First-principles data

With HSE06+SOC, we obtain for tetragonal AgCu2SbSe4 (I-42m) a largest principal hole effective mass of 0.65 mₑ, a hole DOS effective mass of 0.61 mₑ and an effective density of states in the valence band at 300 K of 1.2e+19 cm⁻³. With HSE06, we obtain for rhombohedral Sr3NiIrO6 (R-3c) a largest principal hole effective mass of 3.4 mₑ, a hole DOS effective mass of 1.4 mₑ and an effective density of states in the valence band at 300 K of 4.4e+19 cm⁻³. With HSE06+SOC, we obtain for tetragonal AgCuIn2Se4 (I-42m) a largest principal hole effective mass of 0.87 mₑ, a hole DOS effective mass of 0.63 mₑ and an effective density of states in the valence band at 300 K of 1.2e+19 cm⁻³. Calculations on rhombohedral Bi2TeS2 (R3m) with HSE06+SOC yield a largest principal hole effective mass of 1.0 mₑ, a hole DOS effective mass of 0.53 mₑ and an effective density of states in the valence band at 300 K of 9.6e+18 cm⁻³. Calculations on monoclinic Gd3Bi2O8 (Cm) with HSE06 yield a largest principal hole effective mass of 10 mₑ, a hole DOS effective mass of 3.0 mₑ and an effective density of states in the valence band at 300 K of 1.3e+20 cm⁻³. Calculations on Cu2ZnSnTe3Se (Cm) with HSE06+SOC yield a largest principal hole effective mass of 0.93 mₑ, a hole DOS effective mass of 0.39 mₑ and an effective density of states in the valence band at 300 K of 6e+18 cm⁻³. With HSE06+SOC, we obtain for orthorhombic PtSnTe (Pca21) a largest principal hole effective mass of 0.42 mₑ, a hole DOS effective mass of 0.66 mₑ and an effective density of states in the valence band at 300 K of 1.4e+19 cm⁻³. With HSE06+SOC, we obtain for Cu2CdIn2Se5 (Cm) a largest principal hole effective mass of 17 mₑ, a hole DOS effective mass of 0.93 mₑ and an effective density of states in the valence band at 300 K of 2.3e+19 cm⁻³. With HSE06, we obtain for monoclinic V5Te4 (C2/m) a largest principal hole effective mass of 0.94 mₑ, a hole DOS effective mass of 0.28 mₑ and an effective density of states in the valence band at 300 K of 3.7e+18 cm⁻³.